{"formula": "orthorhombic TbCuZn", "sg": "Pnma, orthorhombic", "xc": "PBE", "remark": "4f moments left out", "net magnetic moment μ [μB per atom]": 0.00}
{"formula": "tetragonal LiLaTa₂O₇", "sg": "I-4m2, tetragonal", "xc": "r²SCAN", "mass density [g/cm^3]": 6.93, "energy relative to the most stable decomposition products [meV per atom]": 75, "E_coh [eV per atom]": 6.94}
{"formula": "cubic LaIrTe", "sg": "P2₁3, cubic", "xc": "PBE", "mean atomic volume [Å³/atom]": 26.7}
{"formula": "rhombohedral Mg₃Be₂Zr₂N₆", "sg": "R-3m, rhombohedral", "xc": "r²SCAN", "net magnetic moment μ [μB per atom]": 0.00}